r2SCAN0 predicts that a neutral vacancy on the Bi sublattice (6-fold site) in Ba3Sc2Bi4 [#12] (27-atom simulation cell) (remark: doubtful: the run may have ended in a false, metastable or unconverged electronic or spin state) has a calculated widest gap near the Fermi level of 1.462 eV, a calculated gap between filled and empty levels of 1.462 eV, a net spin moment of the cell of 1 μB and a largest spin moment on one atom of 0.522 μB.
optPBE-vdW gives a substitutional Zn impurity at the Al site in AuAl [#140] (site fraction 1/16) a density of states within about 0.4 eV of the Fermi level of 0.280 states/eV per atom.